{"formula": "pyrite-type CdS₂", "xc": "r2SCAN+rVV10", "magnetization M [Bohr magnetons per atom]": 0.00}
{"formula": "MgBe₃(CO₃)₄", "sg": "No. 5", "xc": "r2SCAN+rVV10", "magnetization M [Bohr magnetons per atom]": 0.00}
{"formula": "rubidium dichromate", "sg": "No. 15", "xc": "r2SCAN meta-GGA", "magnetization M [Bohr magnetons per atom]": 0.00}
{"formula": "Hf₂O₃S", "sg": "No. 14", "xc": "r2SCAN meta-GGA", "magnetization M [Bohr magnetons per atom]": 0.00}
{"formula": "Ca2CuCl5", "sg": "P-1", "xc": "r2SCAN+rVV10", "magnetization M [Bohr magnetons per atom]": 0.00}
{"formula": "PtAg₂", "sg": "No. 63", "xc": "r2SCAN+rVV10", "magnetization M [Bohr magnetons per atom]": 0.00}
{"formula": "CuNbW2Se6", "sg": "P63/mcm", "xc": "r2SCAN+rVV10", "magnetization M [Bohr magnetons per atom]": 0.00}
{"formula": "Cr16SiB15", "sg": "Amm2", "xc": "DFT (PBEsol)", "magnetization M [Bohr magnetons per atom]": 0.00}
{"formula": "wolframite-type magnesium molybdate", "xc": "r2SCAN+U", "magnetization M [Bohr magnetons per atom]": 0.00}
{"formula": "osmium tetraphosphide", "sg": "No. 2", "xc": "r2SCAN+rVV10", "magnetization M [Bohr magnetons per atom]": 0.00}
{"formula": "VPt₂N", "sg": "No. 160", "xc": "r2SCAN meta-GGA", "remark": "the magnetic order is undecided", "magnetization M [Bohr magnetons per atom]": 0.05}
{"formula": "RbZn₄As₃", "sg": "No. 123", "xc": "r2SCAN+rVV10", "magnetization M [Bohr magnetons per atom]": 0.00}
{"formula": "Be2TeSe", "sg": "R3m", "xc": "HSE06+D3", "magnetization M [Bohr magnetons per atom]": 0.00}
{"formula": "Fe₂Co₂BAs₂", "sg": "No. 87", "xc": "r2SCAN meta-GGA", "magnetization M [Bohr magnetons per atom]": 0.00}
{"formula": "Ag₁₆Cu₈SbO₄(PO₄)₇", "sg": "No. 1", "xc": "r2SCAN meta-GGA", "magnetization M [Bohr magnetons per atom]": 0.00}
{"formula": "TaIr₅Zn₂", "sg": "No. 139", "xc": "r2SCAN meta-GGA", "magnetization M [Bohr magnetons per atom]": 0.00}